DFT results

[PBEsol] TaZr3Si2 [Fmm2, #42]: average DOS within approximately ±0.2 eV of the Fermi level = 0.409 states/eV per atom, modulus of rigidity (Hill average) = 107.2 GPa, Young's modulus (Voigt–Reuss–Hill average) = 261.5 GPa, isotropic Poisson ratio (VRH) = 0.220, longitudinal wave speed cL in a polycrystal = 6.154 km s⁻¹, polycrystalline transverse sound velocity = 3.686 km s⁻¹
[rigid-ion Morse (force field)] NiZn3O4 [Cmmm, #65] (remark: not the ground state): modulus of rigidity (Hill average) = 114.5 GPa, Young's modulus (Voigt–Reuss–Hill average) = 286.4 GPa, maximum zone-centre vibrational frequency of the computational cell = 728.2 cm^-1, isotropic Poisson ratio (VRH) = 0.251, longitudinal wave speed cL in a polycrystal = 6.875 km s⁻¹, polycrystalline transverse sound velocity = 3.965 km s⁻¹
[HSE06] Cu2SiO3(110) surface [Cmc2_1, #36], d_slab = 14.0 Å: computed Eg^dir = 2.628 eV
[SevenNet-l3i5 (machine-learned potential)] BeCdSn2As4 [I-4], Bi substituting for Sn (site 2 of 2), 1 in 8: energy of substitution = 0.70 eV
[r²SCAN+rVV10] Ti2TaFe [P4/mmm], (110) surface, 12.6 Å film: average DOS within approximately ±0.2 eV of the Fermi level = 0.736 states/eV per atom
[WC] Sc2AsSe [P4/mmm, #123], neutral arsenic-on-scandium antisite (As_Sc) (next to 4 As and 2 Se), cell size N_atoms = 32: average DOS within approximately ±0.4 eV of the Fermi level = 0.430 states/eV per atom
[HSE06] Mg2Zn8Se2Te5S3 [Pm] (remark: doubtful: it includes the strain energy of another functional's geometry): ΔEf = -0.81 eV/atom
[r²SCAN+rVV10] α-As2Te3 [C2/m, #12], lead at the tellurium position (Pb_Te) (site 3 of 3), 1-in-18 replacement: cell parameter a = 14.59 Å, b lattice parameter = 4.045 Å, unit-cell edge length c = 10.07 Å, average distance from the dopant site to its 3 nearest neighbors = 3.024 Å, volumetric strain based on volume per atom = 1.171 %
[EAM (force field)] Pt2NiAg [P4/mmm]: bulk modulus B = 175 GPa
[mBEEF] BiPd2La2 [P4/mbm, #127], neutral bismuth-on-palladium antisite (Bi_Pd), cell size N_atoms = 30: average DOS within approximately ±0.4 eV of the Fermi level = 0.566 states/eV per atom
[PBEsol] AgAu3Sc2(110) surface [P4mm, #99], d_slab = 12.4 Å: vacuum work function = 4.28 eV
[MS-PBEl] CsZnInP2 [C2/m]: computed band gap = 1.05 eV
[r2SCAN] Al2Zn3Cu4(10-10) surface [P-3m1, #164], d_slab = 10.8 Å: mean nearest-neighbour (NN) spacing = 2.481 Å, extent of the slab's atomic coordinates along the surface normal = 9.290 Å, shortest interatomic distance d_min = 2.396 Å
[HSEsol] Al5CoSc3 [Amm2, #38]: average DOS within approximately ±0.4 eV of the Fermi level = 0.358 states/eV per atom
[LDA] Ca2YAgSe4 [P2/m]: cell volume per atom = 23.3 Å^3/atom
[r2SCAN] CuFrO2 [Cmcm, #63]: computed Eg^dir = 1.603 eV
[rVV10] PbBiO2F [P21/m], (100) surface, 12.3 Å film: electron affinity = 2.89 eV
[r²SCAN+rVV10] O1-NiO2, bromine at the oxygen position (Br_O), 5.56% Br doping: total spin magnetic moment of the cell = 1 μB, highest spin moment of any atom = 0.290 μB
[vdW-DF-C09] Hf8Sn [I4/mmm], (100) surface, 9.5 Å film (remark: doubtful: it includes the strain energy of another functional's geometry): surface energy per unit area = 2.45 J m-2
[r2SCAN] Ru2PtCuAl2 [Cmmm]: average DOS within approximately ±0.2 eV of the Fermi level = 0.781 states/eV per atom
[mBEEF] Cs5HBr4 [I4/mmm], (110) surface, 10.7 Å film: electron affinity = 0.94 eV
[r2SCAN] RbCs3Br4 [Im-3m, #229], selenium at the bromine position (Se_Br), 1-in-16 replacement: cell parameter a = 8.575 Å, average distance from the dopant site to its 8 nearest neighbors = 3.725 Å, volumetric strain based on volume per atom = 0.265 %
[MACE-MPA-0 (machine-learned potential)] RhMn4La2B4 [Fmmm, #69]: bulk modulus B = 124 GPa
[HSE06] CuAgScY [P4mm, #99], cadmium at the copper position (Cd_Cu), 1-in-8 replacement: average DOS within approximately ±0.4 eV of the Fermi level = 0.583 states/eV per atom
[EAM (force field)] Ni3PtCo4(11-20) surface [R3m, #160], d_slab = 3.8 Å: surface energy per unit area = 2.33 J m-2
[GAM] B2O3-II(010) surface, d_slab = 4.6 Å (remark: doubtful: it includes the strain energy of another functional's geometry): surface energy per unit area = 0.33 J m-2 [experiment: B2O3 (phase not stated): mean surface energy = 0.096 J/m² (solid)]
[PBEsol+D3(BJ)] Ga6P5As [P31m, #157]: computed Eg^dir = 1.167 eV
[r2SCAN] Ga4CoRu2Sc(11-20) surface [R-3m, #166], d_slab = 4.2 Å: vacuum work function = 3.96 eV
[vdW-DF3-opt2] MgZrSb, (100) film, about 11 Å thick (on the ordered crystal's own axes), with In for the outermost Mg: average DOS within approximately ±0.2 eV of the Fermi level = 0.572 states/eV per atom
[PBEsol] SrBaO2(11-20) surface [P-6m2, #187], d_slab = 3.6 Å: ionization energy = 2.01 eV
[r2SCAN] CaCs2I4 [I4/mmm, #139]: cell volume per atom = 51.8 Å^3/atom
[MACE-MPA-0 (machine-learned potential)] FeMnCaSi2 [I-4m2, #119]: stiffness matrix element C44 = 64.55 GPa, isotropic Poisson ratio (VRH) = 0.248